| Compound | Symmetry | Case | Theory | Result |
|---|---|---|---|---|
| BiAsOS2 | Ima2 | - | rev-vdW-DF2 | directional harmonic mean hole mass ⟨1/mh*⟩⁻¹ 0.698 m0 |
| YNiB2 | Amm2 | +1.5% uniaxial strain along [100] | r²SCAN | length of lattice vector a 3.885 Å; cell length b 4.776 Å; unit-cell edge length c 5.934 Å; mass per unit volume 5.104 g/cm^3; ⟨dNN⟩ 1.970 Å; min. Y–1NN distance 2.738 Å |